Simulation summary

Task: estimate the PBE0-D3(BJ) result for gaseous Zr(NMe2)3(acac) (acac: acetylacetonato).
Answer: dipole moment 2.94 D, E_HOMO -5.38 eV, calculated ΔE_HOMO-LUMO 3.85 eV, zero-point energy (ZPE) 937.0 kJ mol⁻¹, S°(298 K) 680 J/(mol K) and strongest infrared absorption peak, harmonic wavenumber 1660 1/cm

Task: estimate the PBE0-D3(BJ) result for gaseous AlCl2(OEt).
Answer: dipole moment 1.87 D, E_HOMO -8.62 eV, calculated ΔE_HOMO-LUMO 7.52 eV, zero-point energy (ZPE) 194.4 kJ mol⁻¹, S°(298 K) 394 J/(mol K) and strongest infrared absorption peak, harmonic wavenumber 1202 1/cm

Q: What does ωB97X-D3(BJ) give for gaseous RhH(acac)I (acac: acetylacetonate)?
A: The dipole moment is 6.87 D.

Q: What does scalar-relativistic r²SCAN give for an isolated pair of neutral H and P atoms (lowest electronic state found, positive if the P end is positive)?
A: The electric dipole moment at an internuclear distance of 0.6 Å is -0.94 D, the electric dipole moment at an internuclear distance of 0.7 Å is -0.98 D, the electric dipole moment at an internuclear distance of 0.8 Å is -0.97 D, the electric dipole moment at an internuclear distance of 0.9 Å is -0.93 D, the electric dipole moment at an internuclear distance of 1 Å is -0.87 D and the electric dipole moment at an internuclear distance of 1.1 Å is -0.79 D.

Q: What does PBE0-D3(BJ) give for gaseous HfCl(OiPr)3?
A: The dipole moment is 4.06 D, the E_HOMO is -7.84 eV, the calculated ΔE_HOMO-LUMO is 7.48 eV, the zero-point energy (ZPE) is 774.4 kJ mol⁻¹, the S°(298 K) is 649 J/(mol K) and the strongest infrared absorption peak, harmonic wavenumber is 1203 1/cm.

Q: What does ωB97M-V without VV10//ωB97X-D3(BJ) give for gaseous Mo(PF3)3 (name: tris(trifluorophosphine)molybdenum)?
A: The dipole moment is 5.77 D.

Q: What does PBE0-D3(BJ) give for gaseous ZnMe(NEt2)?
A: The dipole moment is 0.09 D, the E_HOMO is -5.55 eV, the calculated ΔE_HOMO-LUMO is 5.29 eV, the zero-point energy (ZPE) is 454.8 kJ mol⁻¹, the S°(298 K) is 425 J/(mol K) and the strongest infrared absorption peak, harmonic wavenumber is 2941 1/cm.

Q: What does rev-vdW-DF2 give for gaseous Ta(C5H15N2Si)2(C7H7)(NtBu) (C5H15N2Si has SMILES CN(C)[N-][Si](C)(C)C, C7H7 has SMILES [CH2-]c1ccccc1) (from the crystal with space group P21/c, 4 formula units per primitive cell)?
A: The dipole moment is 4.24 D, the average length of the Ta–N bonds is 2.106 Å and the average length of the Ta–C bonds is 2.243 Å.